First-principles data

Se-site Ru in free-standing 2H-WSe$_2$ single layer by r²SCAN+rVV10 (remark: a lower bound, as the guest's own compounds aren't counted; not checked against measurements) => formation energy when neutral (W-rich, with Ru from hcp Ru) 3.78 eV, formation energy when neutral (Se-rich, with Ru from hcp Ru) 4.59 eV
single Ti adatom on 4% biaxially tensile-strained freestanding monolayer 2H-WS$_2$ by HSE06 (remark: not checked against measurements) => formation energy when neutral (from hcp Ti) 1.92 eV
vanadium on Mo's site in free-standing monolayer MoS2 (2H) under 2% biaxial compression by r²SCAN+rVV10 (remark: not checked against measurements) => formation energy when neutral (from bcc V and bcc Mo) 0.25 eV